Calculated properties

compound  system  functional  remark  result
clean (0001) facet of Ru  reaction [C6H5S]* + Hf(NMe2)4 → NMe2* + [C6H5S]Hf(NMe2)3* (Hf(NMe2)4 = tetrakis(dimethylamido)hafnium) at a full inhibitor layer of benzenethiol (bound by PhSH → C6H5S* + ½ H2; 1.9 per nm²), 1.57 nm² cell, gas at 10 Pa  transition-state theory on optB88-vdW//r2SCAN+rVV10  not checked against measurements; from a constrained structure, not a true saddle; with estimated vibrations  decadic logarithm of the rate coefficient in s⁻¹ for reaction out of the adsorbed state at 250 °C -4.9
amorphous HfO2 with 6.7 OH per nm²  reaction HfCl4 → HfCl3* + Cl* at a full inhibitor layer of CF3C2H4SH (bound by CF3C2H4SH + OH* → C3H4SF3* + H2O; 3.3 per nm²), 1.19 nm² cell, gas at 10 Pa  transition-state theory on ωB97M-V//r2SCAN+rVV10  not checked against measurements; from a constrained structure, not a true saddle; one patch of a glass that a learned potential made; the top may be a constrained point on the way into the layer; with estimated vibrations  decadic logarithm of the rate coefficient in s⁻¹ for reaction out of the adsorbed state at 250 °C 5.6
amorphous Ta$_{2}$O$_{5}$ with 4.7×10¹⁴ OH/cm²  reaction Mo(MeCp)(CO)2(NO) → Mo(MeCp)(CO)(NO)* + CO (Mo(MeCp)(CO)2(NO) = dicarbonyl(methylcyclopentadienyl)(nitrosyl)molybdenum), 1.27 nm² cell, gas at 10 Pa  transition-state theory on optB88-vdW//r2SCAN+rVV10  r2SCAN+rVV10 missed its lab check on sticking probabilities; one patch of a glass that a learned potential made; other bonds change too; the slab has a lower form; with estimated vibrations  decadic logarithm of the rate coefficient in s⁻¹ for reaction out of the adsorbed state at 250 °C -1.4
amorphous SiO$_{2}$ with 4.1×10¹⁴ OH/cm²  reaction CCTBA → Co2(CO)5(C6H10)* + CO (CCTBA = dicobalt hexacarbonyl tert-butylacetylene), 1.45 nm² cell, gas at 10 Pa  transition-state theory on optB88-vdW//r2SCAN+rVV10  r2SCAN+rVV10 missed its lab check on sticking probabilities; an approximate top, which may be no true saddle; an unconfirmed saddle; one patch of a glass that a learned potential made; the saddle may be that of another motion; the slab has a lower form; with estimated vibrations  decadic logarithm of the rate coefficient in s⁻¹ for reaction out of the adsorbed state at 250 °C -0.2; lg(k$_{rev}$/s⁻¹), T = 250 °C 10.5; log10 of the reactive sticking coefficient at 250 °C -7.7
ZnO(0001) (wurtzite, hydroxylated, bridging OH 5.6/nm²)  reaction O-[C3H9Si]* + MoO2Cl2 → O-MoOCl2(O[C3H9Si])* at a full inhibitor layer of (dimethylamino)trimethylsilane (bound by SiMe3(NMe2) + H* → SiC3H9* + C2H7N; 2.8 per nm²), less one molecule per cell,, 1.44 nm² cell, gas at 10 Pa  transition-state theory on rev-vdW-DF2//r2SCAN+rVV10  not checked against measurements; an unconfirmed saddle; other bonds change too; the polar slab has an unscreened field; with estimated vibrations  decadic logarithm of the rate coefficient in s⁻¹ for reaction out of the adsorbed state at 400 °C -3.4
dimerized (100) face of Si$_{0.5}$Ge$_{0.5}$ (2×1 reconstruction, every dimer atom singly H-terminated)  reaction Si-H* + Hf(NMe2)4 → Si-NMe2* + HfH(NMe2)3 (Hf(NMe2)4 = tetrakis(dimethylamido)hafnium), 1.22 nm² cell, gas at 10 Pa  transition-state theory on optB88-vdW//r2SCAN+rVV10  r2SCAN+rVV10 missed its lab check on sticking probabilities; an approximate top, which may be no true saddle; one random arrangement of the alloy; with estimated vibrations  decadic logarithm of the rate coefficient in s⁻¹ for reaction out of the adsorbed state at 250 °C 4.3
pristine (100) surface of TiN  reaction CCTBA → Co2(CO)6* + C6H10* (CCTBA = dicobalt hexacarbonyl tert-butylacetylene) at a full inhibitor layer of aniline (bound by aniline → C6H6N* + ½ H2; 4.5 per nm²), less one molecule per cell,, 1.78 nm² cell, gas at 10 Pa  transition-state theory on rev-vdW-DF2//r2SCAN+rVV10  not checked against measurements; from a constrained structure, not a true saddle; its electronic state is in doubt; the inhibitors move aside, over an unknown barrier; with estimated vibrations  decadic logarithm of the rate coefficient in s⁻¹ for reaction out of the adsorbed state at 250 °C -41.0
clean (110) facet of W  reaction [C2H5S]* + Hf(NMe2)4 → NMe2* + [C2H5S]Hf(NMe2)3 (Hf(NMe2)4 = tetrakis(dimethylamido)hafnium) at a full inhibitor layer of diethyl disulfide (bound by Et2S2 → 2 C2H5S*; 2.7 per nm²), less one molecule per cell,, 1.48 nm² cell, gas at 10 Pa  transition-state theory on rev-vdW-DF2//r2SCAN+rVV10  not checked against measurements; an unconfirmed saddle; with estimated vibrations  decadic logarithm of the rate coefficient in s⁻¹ for reaction out of the adsorbed state at 250 °C 1.0
amorphous RuO$_{2}$ film on Ru(0001) bearing 3.8 OH/nm² (model of the native oxide on Ru)  reaction O-H* + Ru(EtCp)2 → O-Ru(EtCp)* + EtCpH (Ru(EtCp)2 = bis(ethylcyclopentadienyl)ruthenium) at a full inhibitor layer of aniline (bound by aniline + OH* → C6H6N* + H2O; 3.8 per nm²), less one molecule per cell,, 1.57 nm² cell, gas at 10 Pa  transition-state theory on rev-vdW-DF2//r2SCAN+rVV10  not checked against measurements; its electronic state is in doubt; one patch of a glass that a learned potential made; with estimated vibrations  decadic logarithm of the rate coefficient in s⁻¹ for reaction out of the adsorbed state at 250 °C -8.7
clean (110) facet of Cu  reaction Hf(NMe2)4 → Hf(NMe2)3* + NMe2* (Hf(NMe2)4 = tetrakis(dimethylamido)hafnium) at a full inhibitor layer of aniline (bound by aniline → C6H6N* + ½ H2; 3.7 per nm²), 1.08 nm² cell, gas at 10 Pa  transition-state theory on rev-vdW-DF2//r2SCAN+rVV10  not checked against measurements; an unconfirmed saddle; with estimated vibrations  decadic logarithm of the rate coefficient in s⁻¹ for reaction out of the adsorbed state at 250 °C -15.2
bare Mo(110)  reaction Ru(tmm)(CO)3 → C7H5O3Ru* + H* (by C-H scission; Ru(tmm)(CO)3 = tricarbonyl(trimethylenemethane)ruthenium) at a full inhibitor layer of ethanol (bound by EtOH → C2H5O* + ½ H2; 5.9 per nm²), less one molecule per cell,, 1.54 nm² cell, gas at 10 Pa  transition-state theory on rev-vdW-DF2//r2SCAN+rVV10  not checked against measurements; a lower path may exist; from a constrained structure, not a true saddle; the inhibitors move aside, over an unknown barrier; the reference layer relaxed to a lower form; the top may be a constrained point on the way into the layer; with estimated vibrations  decadic logarithm of the rate coefficient in s⁻¹ for reaction out of the adsorbed state at 250 °C 3.7
amorphous MoO$_{3}$ with 4.1 OH/nm² (model of the native oxide on Mo)  reaction O-[C6H11]* + Hf(NMe2)4 → O-Hf(NMe2)3* + [C6H11]NMe2 (Hf(NMe2)4 = tetrakis(dimethylamido)hafnium) at a full inhibitor layer of 3-hexyne (bound by hexyne + H* → C6H11*; 2.7 per nm²), less one molecule per cell,, 1.46 nm² cell, gas at 10 Pa  transition-state theory on optB88-vdW//r2SCAN+rVV10  not checked against measurements; from a constrained structure, not a true saddle; its electronic state is in doubt; one patch of a glass that a learned potential made; with estimated vibrations  decadic logarithm of the rate coefficient in s⁻¹ for reaction out of the adsorbed state at 250 °C -2.6
amorphous Al$_{2}$O$_{3}$ with 7.2×10¹⁴ OH/cm²  reaction O-H* + MoCl5 → O-MoCl4* + HCl at a full inhibitor layer of phenylphosphonic acid (bound by PhPO3H2 + OH* → PC6H6O3* + H2O; 3.6 per nm²), 1.11 nm² cell, gas at 10 Pa  transition-state theory on rev-vdW-DF2//r2SCAN+rVV10  not checked against measurements; a higher saddle may lie on the way; one patch of a glass that a learned potential made; the slab has a lower form; with estimated vibrations  decadic logarithm of the rate coefficient in s⁻¹ for reaction out of the adsorbed state at 400 °C -18.2
native cobalt oxide, modelled as wurtzite CoO(0001) with 5.7 bridging OH/nm²  reaction O-[C6H11]* + Ru(EtCp)2 → O-Ru(EtCp)* + [C6H11]EtCp (Ru(EtCp)2 = bis(ethylcyclopentadienyl)ruthenium) at a full inhibitor layer of 3-hexyne (bound by hexyne + H* → C6H11*; 2.8 per nm²), 1.40 nm² cell, gas at 10 Pa  transition-state theory on HSE06-D3(BJ)//r2SCAN+rVV10  not checked against measurements; from a constrained structure, not a true saddle; with estimated vibrations  decadic logarithm of the rate coefficient in s⁻¹ for reaction out of the adsorbed state at 250 °C -52.8
a-WO$_{3}$ with 4.1 OH/nm² (W native oxide model)  reaction O-H* + Ru(PhEt)(Et-chd) → O-Ru(Et-chd)(PhEt·H)* (Ru(PhEt)(Et-chd) = (1-ethyl-1,4-cyclohexadiene)(ethylbenzene)ruthenium), 1.46 nm² cell, gas at 10 Pa  transition-state theory on HSE06-D3(BJ)//r2SCAN+rVV10  r2SCAN+rVV10 missed its lab check on sticking probabilities; a lower path may exist; an electron probably moves on adsorption; crowded by its periodic images; its electronic state is in doubt; one patch of a glass that a learned potential made; the adsorbed molecule is an ion; with estimated vibrations  decadic logarithm of the rate coefficient in s⁻¹ for reaction out of the adsorbed state at 250 °C 7.1
amorphous InGaZnO$_{4}$ with 6.9×10¹⁴ OH/cm²  reaction HfCp(NMe2)3 → Hf(C5H5)(NMe2)2* + NMe2* (with further changes of bonds; HfCp(NMe2)3 = (cyclopentadienyl)tris(dimethylamido)hafnium), 1.16 nm² cell, gas at 10 Pa  transition-state theory on ωB97M-V//r2SCAN+rVV10  r2SCAN+rVV10 missed its lab check on sticking probabilities; a lower path may exist; crowded by its periodic images; one patch of a glass that a learned potential made; the slab has a lower form; with estimated vibrations  decadic logarithm of the rate coefficient in s⁻¹ for reaction out of the adsorbed state at 250 °C -0.1